DFT results

low-density a-InGaZnO4 (ρ = 5.24 g/cm³), Ga atom (with a share of the trapped electrons; neighbours O at 1.90, 1.92 and 1.95 Å; nearest metal Zn at 2.55 Å; 1.58 Å from the defect) at an O vacancy (charge 0; the missing O was bonded to 1 Ga and 2 Zn; nearest metals Ga at 1.6 Å, Zn at 1.7 Å, Zn at 2.1 Å, Zn at 2.9 Å and Ga at 3.0 Å)
functional: LAK ΔSCF on r2SCAN geometries
remark: not checked against measurements; a learned potential made the glass; includes a lasting rearrangement of the glass
Ga 2p chemical shift in binding energy, referenced to the average of all Ga sites in the defect-free film: -0.61 eV